Task: estimate the r2SCAN with spin–orbit coupling result for MgHgTe2 (P3m1, #156).
Answer: energy separation of the spin-split valence bands 0.00 meV, coefficient α of the SOC-induced valence-band spin splitting 0.07 eV Å, energy separation of the spin-split conduction bands 47 meV and spin-splitting strength α in the conduction band 0.43 eV Å

Q: What does r2SCAN with spin–orbit coupling give for CeSe2Br2 (C2/m, #12)?
A: The energy separation of the spin-split valence bands is 0.00 meV, the coefficient α of the SOC-induced valence-band spin splitting is 0.00 eV Å, the energy separation of the spin-split conduction bands is 0.00 meV and the spin-splitting strength α in the conduction band is 0.00 eV Å.

Q: What does r2SCAN with spin–orbit coupling give for La3Ag3Sb4 (I-43d)?
A: The energy separation of the spin-split valence bands is 2 meV and the energy separation of the spin-split conduction bands is 0.00 meV.

Task: estimate the r2SCAN with spin–orbit coupling result for Hf3TiO8 (I-42m, #121).
Answer: energy separation of the spin-split valence bands 0.00 meV and energy separation of the spin-split conduction bands 0.00 meV

Task: estimate the r2SCAN with spin–orbit coupling result for Hg4SiS6 (Cc).
Answer: energy separation of the spin-split valence bands 24 meV, energy separation of the spin-split conduction bands 0.00 meV and spin-splitting strength α in the conduction band 0.12 eV Å

Q: What does r2SCAN with spin–orbit coupling give for Na3PO3S (R3c, #161)?
A: The energy separation of the spin-split valence bands is 5 meV and the energy separation of the spin-split conduction bands is 0.00 meV.

Q: What does r2SCAN with spin–orbit coupling give for Cs3Rb4KF8 (R-3m)?
A: The energy separation of the spin-split valence bands is 0.00 meV, the coefficient α of the SOC-induced valence-band spin splitting is 0.00 eV Å, the energy separation of the spin-split conduction bands is 0.00 meV and the spin-splitting strength α in the conduction band is 0.00 eV Å.

Task: estimate the r2SCAN with spin–orbit coupling result for Cs2LiAlP2 (Ibam, #72).
Answer: energy separation of the spin-split valence bands 0.00 meV, coefficient α of the SOC-induced valence-band spin splitting 0.00 eV Å, energy separation of the spin-split conduction bands 0.00 meV and spin-splitting strength α in the conduction band 0.00 eV Å

Q: What does r2SCAN with spin–orbit coupling give for Rb2Li3AlO4 (Ibam, #72)?
A: The energy separation of the spin-split valence bands is 0.00 meV, the coefficient α of the SOC-induced valence-band spin splitting is 0.00 eV Å, the energy separation of the spin-split conduction bands is 0.00 meV and the spin-splitting strength α in the conduction band is 0.00 eV Å.

Q: What does r2SCAN with spin–orbit coupling give for CaMoN3 (C2/m)?
A: The energy separation of the spin-split valence bands is 0.00 meV, the coefficient α of the SOC-induced valence-band spin splitting is 0.00 eV Å, the energy separation of the spin-split conduction bands is 0.00 meV and the spin-splitting strength α in the conduction band is 0.00 eV Å.

Task: estimate the r2SCAN with spin–orbit coupling result for La2CBr2 (R-3m).
Answer: energy separation of the spin-split valence bands 0.00 meV, coefficient α of the SOC-induced valence-band spin splitting 0.00 eV Å, energy separation of the spin-split conduction bands 0.00 meV and spin-splitting strength α in the conduction band 0.00 eV Å

Task: estimate the r2SCAN with spin–orbit coupling result for Sr6AsN2I3 (C2/m, #12).
Answer: energy separation of the spin-split valence bands 0.00 meV, coefficient α of the SOC-induced valence-band spin splitting 0.00 eV Å, energy separation of the spin-split conduction bands 0.00 meV and spin-splitting strength α in the conduction band 0.00 eV Å

Task: estimate the r2SCAN with spin–orbit coupling result for Li2HgPdF8 (Cmmm, #65).
Answer: energy separation of the spin-split valence bands 0.00 meV, coefficient α of the SOC-induced valence-band spin splitting 0.00 eV Å, energy separation of the spin-split conduction bands 0.00 meV and spin-splitting strength α in the conduction band 0.00 eV Å

Task: estimate the r2SCAN with spin–orbit coupling result for CsKCdCl4 (P21/m, #11).
Answer: energy separation of the spin-split valence bands 0.00 meV, coefficient α of the SOC-induced valence-band spin splitting 0.00 eV Å, energy separation of the spin-split conduction bands 0.00 meV and spin-splitting strength α in the conduction band 0.00 eV Å

Task: estimate the r2SCAN with spin–orbit coupling result for C18H20 (P21/c, #14).
Answer: energy separation of the spin-split valence bands 0.00 meV, coefficient α of the SOC-induced valence-band spin splitting 0.00 eV Å, energy separation of the spin-split conduction bands 0.00 meV and spin-splitting strength α in the conduction band 0.00 eV Å

Task: estimate the r2SCAN with spin–orbit coupling result for barium lanthanum indate (BaLaInO4) (Pca21, #29).
Answer: energy separation of the spin-split valence bands 1 meV and energy separation of the spin-split conduction bands 0.00 meV